Q: What does GGA-PBEsol give for monoclinic MoWCoNi₂Si₄ [C2, monoclinic] (P = 8 GPa)?
A: The D(E) averaged from about 0.4 eV below to about 0.4 eV above EF is 0.498 states/eV per atom.

Q: What does SCAN give for tetragonal Hf₅Al₃ [I4/mcm, tetragonal]?
A: The D(E) averaged from about 0.4 eV below to about 0.4 eV above EF is 0.973 states/eV per atom.

Q: What does DFT-LDA give for rhombohedral Ta₄MoSSe₉ [R3m, rhombohedral]?
A: The D(E) averaged from about 0.4 eV below to about 0.4 eV above EF is 0.550 states/eV per atom.

Q: What does HSE12s give for orthorhombic Nb₁₁V [Cmmm, orthorhombic] (remark: doubtful: it relaxed to a cell whose proportions differ from the given one's by over 8%)?
A: The D(E) averaged from about 0.4 eV below to about 0.4 eV above EF is 1.111 states/eV per atom.

Q: What does SCAN+rVV10 give for orthorhombic Ir₂BC₃ [Fmm2, orthorhombic]?
A: The D(E) averaged from about 0.4 eV below to about 0.4 eV above EF is 0.169 states/eV per atom.

Task: estimate the r²SCAN+rVV10 result for tetragonal La₃Fe₂O₇ [I4/mmm, tetragonal].
Answer: D(E) averaged from about 0.4 eV below to about 0.4 eV above EF 0.305 states/eV per atom, degree of spin polarisation around EF -68.29 % and maximum site-projected spin moment 3.601 μB

Q: What does r2SCAN meta-GGA give for TaNb2Mo2W6 [Cm]?
A: The D(E) averaged from about 0.4 eV below to about 0.4 eV above EF is 0.425 states/eV per atom.

Task: estimate the r²SCAN+SOC result for tetragonal Sc₂Ti₂BiSb [I4mm, tetragonal].
Answer: D(E) averaged from about 0.4 eV below to about 0.4 eV above EF 1.059 states/eV per atom